| Crystal | Case | Functional | Mean Bader charge of Sn [e] | Mean Bader charge of Hf [e] | Mean Bader charge of Zr [e] | Mean Bader charge of O [e] |
|---|---|---|---|---|---|---|
| polar orthorhombic (Pca21) Hf₀.₅Zr₀.₅O₂ with Sn on 6.25% of the cation sites | clamped to the polar phase's (001) plane at 0% biaxial strain, in its own lowest orientation, one quasi-random Hf15Zr15Sn2O64 cell | r²SCAN+rVV10 | 2.60 | 2.73 | 2.69 | -1.35 |